compound & space group & case & method & remark & result & measured \\
\hline
Sr2HfZrO6 & I4/m & - & SevenNet-0 (machine-learned potential) & without LO-TO splitting & top zone-centre optical mode 785 1/cm & - \\
δ-GaSe & P6$_3$mc, hexagonal & - & r²SCAN+D3(BJ) & - & m$_e$* 0.14 m0 & GaSe (phase not stated): electron mass 0.3 m_e (along c, direct-gap conduction band minimum) \\
Sc2InY2N5 & R-3m & - & PET-OMat-S (machine-learned potential) & - & bulk elastic modulus 169 GPa & - \\
MnCoP & P-62m & - & PBE & doubtful & density of states N(E) averaged over approximately E$_F$ ± 0.2 eV 0.525 states/eV per atom; spin polarization near E$_F$ -41.65 % & - \\
ReSSe & P6$_3$mc, hexagonal & on the lattice of WSSe & PBE+D3(BJ) & - & mean nearest-neighbour (NN) spacing 2.440 Å; average Re-site bond length (6 nearest neighbors) 2.472 Å & - \\
MnP-type FeP & Pnma, orthorhombic & - & PBE & doubtful: the average over energy may be far from the value at the Fermi level itself, and can even change the other way & density of states N(E) averaged over approximately E$_F$ ± 0.4 eV 0.431 states/eV per atom & - \\
CdCoF$_4$ & Cmmm, orthorhombic & - & PBEsol+U & doubtful & hole effective mass (harmonic mean over directions) 7.181 m0 & - \\
ordered Sn$_{0.25}$Ge$_{0.125}$Si$_{0.625}$ & Pm, monoclinic & +4.5% biaxial strain in the (100) plane & SevenNet-l3i5 (machine-learned potential) & - & E$_{strained}$ − E$_{unstrained}$ 35.63 meV atom⁻¹; average of the two in-plane principal stresses (tension taken as positive) 5.026 GPa & - \\
Al$_3$AsIn$_3$P$_5$ & P3m1, trigonal & - & GFN1-xTB (tight binding) & - & Hill-averaged shear modulus G$_H$ 26.42 GPa; E$_{VRH}$ 70.02 GPa; elastic stiffness constant C$_{11}$ 103.0 GPa; elastic stiffness constant C$_{12}$ 49.46 GPa; elastic stiffness constant C$_{13}$ 41.27 GPa; elastic stiffness constant C$_{33}$ 131.6 GPa & - \\
Au$_2$NiPd$_2$Pt$_3$ & Fmm2, orthorhombic & +1.5% biaxial strain in the (010) plane & EAM (force field) & - & E$_{strained}$ − E$_{unstrained}$ 6.587 meV atom⁻¹; average of the two in-plane principal stresses (tension taken as positive) 4.523 GPa & - \\
SnSi11 & Cm & +1.5% biaxial strain in the (001) plane & PBEsol & - & average volume per atom 21.5 Å^3/atom & - \\
AsTe & Fm-3m, cubic & +1.6% uniaxial strain along [111] & PBE+D3 & doubtful & density of states N(E) averaged over approximately E$_F$ ± 0.2 eV 0.561 states/eV per atom; avg. Fermi velocity v$_F$ 14.46 10⁵ m/s & - \\